Compound  Space group  System  Functional  Average nearest-neighbor distance [Å]  Film thickness measured between the outermost atomic centers [Å]  Smallest interatomic separation [Å]
Pu-Ta-Rh compound Pu₂TaRh₉  P-3m1, trigonal  (0001) face, film 13.6 angstroms in thickness  r²SCAN  2.715  11.62  2.657